* FeNi2Rh (space group P4/mmm): PET-OMat-S (machine-learned potential) shear modulus (Hill average) 89.06 GPa, Young's modulus (Hill average) 228.1 GPa, elastic constant C11 240.1 GPa, elastic constant C12 154.8 GPa, elastic constant C13 130.7 GPa, elastic constant C33 246.4 GPa
* B2 TiZn (space group Pm-3m): DFT-HSE06 calculated gap between filled and empty levels 0.000 eV
* ordered In0.7Ga0.1Al0.2P0.8Sb0.2 (space group Pm): DFT-PBEsol formation energy -0.19 eV per atom
* Mg5P8 (space group C2/m), Na_Mg defect (site 3 of 3), site fraction 1/20: MACE-MPA-0 (machine-learned potential) substitution energy 0.49 eV
* Ru7IrSi8 (space group Fmmm), neutral Ru vacancy (site 3 of 3), 32-atom cell: DFT-r2SCAN mean outward shift of the defect site's first shell of neighbours -0.129 Å, largest shift of a host atom 0.172 Å
* GaAl3P2As2 (space group Amm2): LC-ωPBE elastic Debye temperature 468.2 K
* Fe3MnNi(110) surface (space group I4mm), 5.9 Å slab: DFT-HSE06 (remark: doubtful: it includes the strain energy of another functional's geometry) surface energy 1.75 J/m²
* ScPd2Ga (space group Fm-3m), Pb substituting for Ga, 6.25% Pb: OFR2 density of states within about 0.4 eV of the Fermi level 0.504 states/eV per atom
* FeN6Ti5 (space group C2/m): DFT-r2SCAN (remark: not the ground state) formation energy -1.64 eV per atom
* Cd7S2Te5 (space group R3m), Hg_Cd defect (site 6 of 7), site fraction 1/21: DFT (LDA) calculated gap between filled and empty levels 0.000 eV
* Ti3C2Si (space group P63/mmc), Na substituting for Si, 1 in 8: DFT-PBEsol substitution energy 3.16 eV
* TiFe2Rh (space group F-43m): PET-OMat-S (machine-learned potential) longitudinal speed of sound in a polycrystal 5.640 km/s, transverse speed of sound in a polycrystal 2.816 km/s, elastic Debye temperature 396.8 K
* CrMnSi2Y (space group I-4m2), neutral C_i defect, cell size N_atoms = 25: DFT-r2SCAN largest shift of a host atom 0.125 Å
* CuGeSc (space group P-62m), In_Ge defect (next to 6 Cu and 3 Sc), In doping level: 16.7%: DFT-r2SCAN density of states within about 0.4 eV of the Fermi level 0.294 states/eV per atom
* IrNiCu2 (space group P4mm), (110) surface, 3.7 Å film: DFT-r2SCAN work function 4.98 eV
* Ag4Cd6Sr (space group P-6m2): PET-OMat-S (machine-learned potential) volume 23.3 Å³ per atom